First-principles data

1. Ru(0001) (clean surface), inhibitor layer of acetone (bound by acetone → C3H5O* + ½ H2), lateral cell area 1.57 nm², 0.6 molecules per square nanometre: r²SCAN+rVV10 work function 4.71 eV
2. clean Mo(100) slab, 0.79 nm² surface cell: rev-vdW-DF2//r²SCAN+rVV10 (remark: r2SCAN+rVV10's magnetism here may be an artefact) work function 4.36 eV
3. pseudomorphic Ta/WC(0001) with a clean, W-terminated substrate, 2 atomic layers thick: r²SCAN+rVV10 work function 5.12 eV, shortest distance from the first layer to substrate W 2.80 Å, Bader charge per atom of the first layer 0.29 e, magnitude of the top layer's Hirshfeld spin moment per atom 0.00 μB, top layer's d-band centre relative to the Fermi level 1.21 eV
4. bare Cu(111), full inhibitor layer of hexamethyldisilazane (bound by SiMe3(NHSiMe3) → Si2C6H18N* + ½ H2), 1.48 nm² cell, 2.7 molecules per nm²: r²SCAN+rVV10 (remark: the full layer is unfavourable at 200 °C and 100 Pa; this layer may not form) work function 3.74 eV
5. an adlayer of atomic F on Co(0001), 0.85 nm² cell: rev-vdW-DF2 work function (15.3 per nm²) 7.52 eV, mean Bader charge per adsorbate (15.3 per nm²) -0.60 e, work function (18.8 per nm²) 7.52 eV, mean Bader charge per adsorbate (18.8 per nm²) -0.58 e
6. HCOO adsorbed on Rh(211), surface cell area 1.07 nm²: rev-vdW-DF2 work function (11.2 per nm²) 7.23 eV, mean Bader charge per adsorbate (11.2 per nm²) -0.45 e
7. Al1 Ni1 [Pm-3m, no. 221], freestanding (110) thin film (t = 3.04 nm), 15 atomic planes, ordered array of 8.6 H adatoms per nm² on the upper surface: PBEsol on rescaled r²SCAN geometries (remark: this method missed its lab check on elements' work functions) work function (mean of the top and bottom faces) 4.62 eV
8. an adlayer of SiCl on Mo/Si-terminated tetragonal MoSi2(110), 1.25 nm² cell: rev-vdW-DF2 work function (7.2 per nm²) 5.45 eV, mean Bader charge per adsorbate (7.2 per nm²) -0.09 e, work function (8.0 per nm²) 5.38 eV, mean Bader charge per adsorbate (8.0 per nm²) -0.03 e
9. an adlayer of RuCp on Al-terminated RuAl(100), 1.61 nm² cell: rev-vdW-DF2 work function (0.6 per nm²) 3.54 eV, mean Bader charge per adsorbate (0.6 per nm²) -1.85 e, work function (1.2 per nm²) 3.66 eV, mean Bader charge per adsorbate (1.2 per nm²) -1.85 e, work function (1.9 per nm²) 3.76 eV, mean Bader charge per adsorbate (1.9 per nm²) -1.84 e
10. layer of adsorbed CO on the Si-terminated IrSi(011) slab (axes labelled so that b < a < c), surface cell area 1.57 nm²: rev-vdW-DF2 work function (0.6 per nm²) 5.11 eV, mean Bader charge per adsorbate (0.6 per nm²) -0.25 e, work function (2.5 per nm²) 5.21 eV, mean Bader charge per adsorbate (2.5 per nm²) -0.17 e, work function (5.1 per nm²) 5.43 eV, mean Bader charge per adsorbate (5.1 per nm²) -0.17 e
11. CH2CHCHCH2 adsorbed on Ir(211), surface cell area 1.09 nm²: rev-vdW-DF2 work function (0.9 per nm²) 4.85 eV, mean Bader charge per adsorbate (0.9 per nm²) -0.15 e, work function (1.8 per nm²) 4.39 eV, mean Bader charge per adsorbate (1.8 per nm²) -0.21 e, work function (2.7 per nm²) 4.21 eV, mean Bader charge per adsorbate (2.7 per nm²) -0.25 e
12. coherently strained Re film on bare cubic TaN(100), 3 atomic layers thick: r²SCAN+rVV10 (remark: includes a change of the substrate itself; a soft, vacancy-free slab, unlike the real crystal; the slab's layers can slide, which moves energies by 0.2 eV) work function 4.37 eV, shortest distance from the first layer to substrate N 2.12 Å, Bader charge per atom of the first layer -0.18 e, magnitude of the top layer's Hirshfeld spin moment per atom 0.00 μB, top layer's d-band centre relative to the Fermi level -1.02 eV
13. coherent epitaxial Mo layer on clean ZrN(100), 3 atomic layers thick: r²SCAN+rVV10 work function 3.85 eV, shortest distance from the first layer to substrate N 2.14 Å, Bader charge per atom of the first layer -0.04 e, magnitude of the top layer's Hirshfeld spin moment per atom 1.16 μB, top layer's d-band centre relative to the Fermi level -0.11 eV
14. Au [Fm-3m, no. 225], freestanding [100]-oriented nanowire, 1.07 nm in diameter,, 21 atoms/cell: DFT (r2SCAN) (remark: this method missed its lab check on elements' work functions) work function 4.98 eV
15. atomic F adlayer on N/Ti-terminated TiN(100), surface cell area 1.07 nm²: rev-vdW-DF2 (remark: the surface itself rearranges) work function (14.9 per nm²) 7.48 eV, mean Bader charge per adsorbate (14.9 per nm²) -0.58 e
16. WSi2 [I4/mmm], free-standing 1.95 nm thick (001) film, 15 atomic layers, both faces Si-terminated and cut 1.29 Å above the next W layer: PBEsol on rescaled r²SCAN geometries (remark: this method missed its lab check on elements' work functions) work function 4.53 eV
17. epitaxial Ru film lattice-matched in plane to single-layer MoS2, 2 atomic layers thick: r²SCAN+rVV10 work function 4.54 eV, shortest distance from the first layer to substrate S 2.42 Å, Bader charge per atom of the first layer 0.13 e, magnitude of the top layer's Hirshfeld spin moment per atom 1.67 μB, top layer's d-band centre relative to the Fermi level -1.36 eV
18. an adlayer of CH3C on Si-terminated PtSi(011) (axes b < a < c), 1.58 nm² cell: rev-vdW-DF2 (remark: the surface itself rearranges) work function (2.5 per nm²) 4.20 eV, mean Bader charge per adsorbate (2.5 per nm²) -1.21 e, work function (3.8 per nm²) 3.90 eV, mean Bader charge per adsorbate (3.8 per nm²) -1.21 e, work function (7.6 per nm²) 3.86 eV, mean Bader charge per adsorbate (7.6 per nm²) -1.37 e
19. overlayer of OH on Si-terminated CoSi2(111), surface cell area 1.12 nm²: rev-vdW-DF2 (remark: the surface itself rearranges; may be far too high, as forms that rebuild the surface were set aside) work function (17.9 per nm²) 3.94 eV, mean Bader charge per adsorbate (17.9 per nm²) -0.79 e
20. W(110) (clean surface), full inhibitor layer of 1,3-diisopropylimidazol-2-ylidene (bound by IiPr → C9H15N2* + ½ H2), lateral cell area 1.48 nm², 1.3 molecules per square nanometre: r²SCAN+rVV10 work function 2.97 eV
21. atomic I adlayer on Ni/Si-terminated NiSi(111), surface cell area 1.16 nm²: rev-vdW-DF2 work function (3.5 per nm²) 4.93 eV, mean Bader charge per adsorbate (3.5 per nm²) -0.37 e, work function (4.3 per nm²) 4.87 eV, mean Bader charge per adsorbate (4.3 per nm²) -0.36 e, work function (5.2 per nm²) 4.92 eV, mean Bader charge per adsorbate (5.2 per nm²) -0.36 e
22. individual Re atom on substrate-free graphene with an isolated C monovacancy, adsorbed state, 71-atom supercell of the sheet: r²SCAN+rVV10 work function (on the atom's side) 3.71 eV
23. NO adlayer/HfSi(210) (Si-terminated, b < c < a), surface cell area 1.07 nm²: rev-vdW-DF2 (remark: the surface itself rearranges) work function (11.2 per nm²) 6.21 eV, mean Bader charge per adsorbate (11.2 per nm²) -1.33 e
24. initially unpassivated nickel (111) surface with hydrogen adsorbed to an areal density of 28.9 atoms/nm², 0.62 nm² surface cell: RPBE//r²SCAN+rVV10 (remark: its electronic state is in doubt; r2SCAN+rVV10 missed its lab check on level shifts) work function 4.85 eV, change in work function from the unmodified surface -0.07 eV
25. pseudomorphic Rh on Ni(111), 2 monolayers: r²SCAN+rVV10 work function 5.38 eV, shortest distance from the first layer to substrate Ni 2.58 Å, Bader charge per atom of the first layer -0.04 e, magnitude of the top layer's Hirshfeld spin moment per atom 0.12 μB, top layer's d-band centre relative to the Fermi level -2.45 eV
26. Al2 Cu1 [I4/mcm, no. 140], freestanding [110]-oriented nanowire, 1.48 nm in diameter,, 102 atoms per unit cell, composition Al68Cu34: DFT (r2SCAN) (remark: this method missed its lab check on elements' work functions) work function 4.30 eV
27. CH3C on HfN(100) with mixed Hf/N termination, surface cell area 1.03 nm²: rev-vdW-DF2 (remark: the program warned about an electronic state) work function (3.9 per nm²) 2.86 eV, mean Bader charge per adsorbate (3.9 per nm²) -0.61 e, work function (4.9 per nm²) 2.88 eV, mean Bader charge per adsorbate (4.9 per nm²) -0.56 e, work function (5.8 per nm²) 3.08 eV, mean Bader charge per adsorbate (5.8 per nm²) -0.55 e
28. atomic F adlayer on Al/Ir-terminated IrAl(110), surface cell area 1.02 nm²: rev-vdW-DF2 (remark: the surface itself rearranges) work function (9.8 per nm²) 6.72 eV, mean Bader charge per adsorbate (9.8 per nm²) -0.85 e
29. epitaxial Ag film lattice-matched in plane to single-layer WSe2, 3 atomic layers thick: r²SCAN+rVV10 work function 3.90 eV, shortest distance from the first layer to substrate Se 2.69 Å, Bader charge per atom of the first layer 0.03 e, magnitude of the top layer's Hirshfeld spin moment per atom 0.00 μB, top layer's d-band centre relative to the Fermi level -4.20 eV
30. CHC on CoSi(100) with mixed Co/Si termination, surface cell area 1.17 nm²: rev-vdW-DF2 work function (0.9 per nm²) 4.68 eV, mean Bader charge per adsorbate (0.9 per nm²) -0.98 e, work function (1.7 per nm²) 4.72 eV, mean Bader charge per adsorbate (1.7 per nm²) -1.71 e, work function (2.6 per nm²) 4.66 eV, mean Bader charge per adsorbate (2.6 per nm²) -1.19 e
31. overlayer of NH on Si-terminated TaSi2(10-12), surface cell area 1.53 nm²: rev-vdW-DF2 (remark: the surface itself rearranges) work function (17.7 per nm²) 4.32 eV, mean Bader charge per adsorbate (17.7 per nm²) -1.41 e
32. initially unpassivated palladium (111) surface with hydrogen adsorbed to an areal density of 5.1 atoms/nm², 0.79 nm² surface cell: RPBE//r²SCAN+rVV10 (remark: its electronic state is in doubt; r2SCAN+rVV10 missed its lab check on level shifts; r2SCAN+rVV10's magnetism here may be an artefact) work function 5.14 eV, change in work function from the unmodified surface 0.11 eV